Within rev-vdW-DF2, neutral mercury on the cadmium site (next to 2 S and 2 Te) in ordered Cd0.5Hg0.5S0.5Te0.5 (Pm, monoclinic) (24 atoms per supercell, pure elements as reference) (remark: doubtful: it includes the strain energy of another functional's geometry) is found to have a defect formation energy of 0.80 eV.

The (111) surface plane of CdO (Pm-3n, cubic) (7.2 Å thick) was studied in DFT (PBEsol), where its ionization energy equals 6.00 eV.